First-principles data

* α-Al2O3 in R-3c, C on O's site next to Si on Al's site, charge +2, C1 symmetry, atom: the defect's C, with 1 O, 1 Si and 2 Al as neighbours: r²SCAN largest eigenvalue of the on-site force-constant matrix (all other atoms held fixed) 31.7 eV/Å², self-force constant along the middle principal axis with the rest of the lattice frozen 16.5 eV/Å², on-site force constant along the softest direction (all other atoms fixed) 12.9 eV/Å²
* c-Si, lithium at an interstitial site adjacent to substitutional gold, charge +1, spin 3/2, about C3v symmetry, nucleus: Si with 4 Si at 2.35 to 2.36 Å, 5.86 Å from the atom with the most spin, mean of 3 alike: DD-PBE0 on HSE06 geometries (remark: the ground state is unsure) Voronoi spin population of the atom 0.037 electrons
* HCOOH adsorbed on Mo(321) precovered with 3.6 N(CH3)2 per nm², 1.11 nm² cell: RPBE//rev-vdW-DF2 (remark: the same calculation in rev-vdW-DF2 missed its lab check on clean surfaces) adsorption energy (negative values indicate binding) -0.11 eV, E<sub>ads</sub> − E<sub>ads</sub>(clean surface), positive if weaker 0.95 eV
* clean c(4×4)β surface of AlAs(001), reaction Si2H6(g) → SiH3* + SiH3* (dissociative adsorption) at the two atoms of one dimer (bare As and bare As), the dimer is the middle one of its block, 1.28 nm² cell: rev-vdW-DF2//r2SCAN+rVV10 (remark: r2SCAN+rVV10 missed its lab check on barriers; other bonds change too) reverse barrier 0.78 eV
* reaction MoH2Cp2* → MoHCp2* + H* on Si-terminated Mo5Si3(110): RPBE//rev-vdW-DF2 (remark: this method puts whole depositions too far uphill) reaction energy for separately adsorbed reactants and products -0.79 eV
* B-Nb<sub>2</sub>O<sub>5</sub> in C2/c, no. 15, cobalt-on-niobium substitution: DD-RSH-CAM (remark: this method missed its lab check on levels) no-phonon line energy for electron trapping by the defect in charge state -1 2.66 eV, structural relaxation energy after a defect of charge -1 captures an electron 1.29 eV, average phonon energy ⟨ħω⟩ for electron trapping at a defect of charge -1 67 meV, lower limit on the Huang–Rhys factor for electron capture by a center of charge -1 19.2, configuration-coordinate crossing-point barrier for electron capture by the -1 charge state 0.36 eV, emission maximum assuming radiative electron capture by a center of charge -1 1.37 eV
* SiH3SiH2 adsorbed on Ni-terminated δ-Ni2Si(100) (axes b < a < c) precovered with 22.9 Ni per nm², 1.05 nm² cell: rev-vdW-DF2 (remark: a pose with a barely broken bond is lower; an adsorbed state may be short-lived) minimum bond length from adsorbed-species silicon to surface nickel 2.24 Å, minimum bond length from adsorbed-species hydrogen to surface nickel 1.59 Å, longest silicon-hydrogen bond length in the adsorbate 1.82 Å, d(Si–Si) in the adsorbate 2.33 Å
* rhombohedral Bi<sub>2</sub>Te<sub>3</sub> in R-3m, no. 166, strontium-on-bismuth substitution, with the pure elements as reservoirs: rev-vdW-DF2 with HSE06 band edges (remark: not checked against measurements) ΔH<sub>f</sub> (E<sub>F</sub> = E<sub>VBM</sub> + E<sub>g</sub>/2) -2.45 eV, favoured charge state with the Fermi energy at the middle of the band gap -1 e